Computed values

Within r2SCAN+D3(BJ), C16H6S6 in C2/c is found to have a shortest distance from H to its first shell of neighbours of 1.078 Å and a longest distance from H to its first shell of neighbours of 1.081 Å.